## Ca2NCl [P-3m1], O substituting for N, 1 in 9
DFT (LDA) results
remark: doubtful
net spin magnetic moment per cell: 0.002 μB
largest on-site spin moment: 0.000 μB

## monoclinic YScGa4N6 [Cm, monoclinic], N-site C (CN) (site 3 of 4), with 5.56% carbon
DFT-PBE results
remark: doubtful
net spin magnetic moment per cell: 0.998 μB

## rhombohedral GaAlO3 [R-3, rhombohedral], Ga-site Zn (ZnGa), sublattice concentration 1/8
DFT-PBEsol results
net spin magnetic moment per cell: 0.999 μB
largest on-site spin moment: 0.105 μB

## willemite-II silicon nitride, N-site C (CN), sublattice concentration 1/16
DFT-PBEsol results
remark: doubtful
net spin magnetic moment per cell: 0.999 μB